Simulation summary

- As3GeRhSi2 in No. 1: r2SCAN, of the electrons alone refractive index 4.240, refractive index anisotropy (Δn) 0.333